Compound; Case; Functional; Remark; Length of the longest Co-N bond within the adsorbed species [Å]; Length of the longest C-N bond within the adsorbed species [Å]
Co(CH3CH(CH3)NC(CH3)NC(CH3)CH3)(iPr-amd) adsorbed on Co/Si-terminated CoSi(100); iPr-amd: N,N'-diisopropylacetamidinate; rev-vdW-DF2; some starts fell apart, so it may be short-lived; 1.94; 1.50